Calculations on Cd3AlGaSnO8 (Cm) (+2% (010) biaxial strain) with DFT (PBE) yield a conduction-band effective mass of 0.16 m_0.
Calculations on Sn3SSe5 (P3m1) with optB88-vdW (remark: doubtful) yield a conduction-band effective mass of 0.29 m_0.
With DFT (PBEsol), we obtain for MgCd3SSe3 (R3m) (+3.6% shear strain between [1-100] and [11-20]) a conduction-band effective mass of 0.10 m_0.
With DFT (PBEsol), we obtain for Pb3SnTi2O9 (Pmm2) a conduction-band effective mass of 0.58 m_0.
Calculations on fluorite CaF2 with DFT (PBE) yield a conduction-band effective mass of 0.55 m_0.
Calculations on wurtzite AlP (P63mc) with DFT (PBEsol) yield a conduction-band effective mass of 0.32 m_0.
Calculations on a sheet of SnCdSe2 (+3% uniaxial strain along the shortest lattice vector, other dimensions fixed) with DFT (r2SCAN) yield a conduction-band effective mass of 0.33 m_0.
Calculations on Na3GaF6 (Fm-3m) (lattice fixed to that of Na3InF6) with DFT (PBEsol) yield a conduction-band effective mass of 0.56 m_0.
Calculations on BaAl2HfO6 (P4/mmm) with revPBE yield a conduction-band effective mass of 0.55 m_0.
Calculations on α-CaAlF5 (sheared by +3% between the [001] and [010] axes) with PBE+D3(BJ) yield a conduction-band effective mass of 0.57 m_0.
Calculations on SnSi7C8 (Cm) (-3% uniaxial strain along [001]) with DFT (PBE) yield a conduction-band effective mass of 0.36 m_0.
With DFT (PBE), we obtain for Li2PbNb2O7 (I4/mmm) a conduction-band effective mass of 0.45 m_0.
Calculations on SnC2O6 (C222) with DFT (PBE) yield a conduction-band effective mass of 0.64 m_0.
In experiments on GaAs (F-43m), the electron mass is 0.067 m_e (cubic, 300 K). With DFT (PBEsol), we obtain for GaAs a conduction-band effective mass of 0.02 m_0.
Calculations on Sr3SSe2 (P-6m2) with DFT (LDA) yield a conduction-band effective mass of 0.63 m_0.
With DFT (PBEsol), we obtain for YAl7N8 (Cmmm) (remark: doubtful) a conduction-band effective mass of 0.40 m_0.
Calculations on GeSi2O6 (C222) with revPBE yield a conduction-band effective mass of 0.55 m_0.
Calculations on MgCd5S6 (P31m) (uniaxially strained by +3% along [0001], zero transverse strain) with GLLB-SC yield a conduction-band effective mass of 0.20 m_0.
Calculations on cubic perovskite CsSnI3 with SCAN yield a conduction-band effective mass of 0.09 m_0.
Experiment gives unstrained AgCl (Fm-3m) an electron mass of 0.431 m_e (polaron mass, low temperature, cyclotron resonance). With WC+SOC, we obtain for rock-salt AgCl (Fm-3m) (+1.6% (111) biaxial strain) a conduction-band effective mass of 0.25 m_0.
With DFT (PBE), we obtain for MgZn3Te4 (P3m1) a conduction-band effective mass of 0.10 m_0.
With DFT (PBEsol), we obtain for CuCrO2 (C2/m) (+1% (001) biaxial strain) a conduction-band effective mass of 0.87 m_0.
With DFT (PBEsol), we obtain for ZrSi3O8 (P3m1) a conduction-band effective mass of 0.70 m_0.
With DFT (PBEsol), we obtain for ThGeO4 (I41/a) (+1.5% biaxial strain in the (001) plane) a conduction-band effective mass of 0.55 m_0.
With revPBE, we obtain for Al3P2As (P3m1) a conduction-band effective mass of 0.33 m_0.
With DFT (PBE), we obtain for SnSi3S8 (C2) (+3.6% shear strain between [010] and [001]) a conduction-band effective mass of 0.61 m_0.
Calculations on AlGaS3 (R3c) with DFT (PBE) yield a conduction-band effective mass of 0.15 m_0.
With rev-vdW-DF2, we obtain for AlB3N4 (Pmm2) (P = 3 GPa) a conduction-band effective mass of 0.92 m_0.
As measured, unstrained CdIn2Se4 (α, P-42m) has an electron mass of 0.15 m_e (300 K, thermoelectric power). Calculations on CdIn2Se4 (P-42m) ((001) biaxial strain, ε_∥ = +1%, ε_⊥ = 0) with mBJ yield a conduction-band effective mass of 0.21 m_0.
Calculations on BaPb2S3 (P-3m1) with DFT (PBEsol) yield a conduction-band effective mass of 0.23 m_0.
Measurements on unstrained CdSe (wurtzite, P63mc) find an electron mass of 0.13 m_e (300 K). With DFT (r2SCAN), we obtain for wurtzite CdSe (P63mc) (+1.2% biaxial strain in the (0001) plane) a conduction-band effective mass of 0.10 m_0.
Calculations on a sheet of Mo2S3Se with GFN1-xTB (tight binding) yield a conduction-band effective mass of 0.55 m_0.